Simulation summary

[HSE06] cadmium(II) telluride, P_Te-Cl_Te associate (remark: the host may rearrange around Cl_Te–P_Te(+2); shallow levels aren't counted): highest stable charge state = 2 e
[HSE06] aluminium nitride, H_i-Li_Al associate (remark: shallow levels aren't counted): highest stable charge state = 1 e, most negative stable charge state = -3 e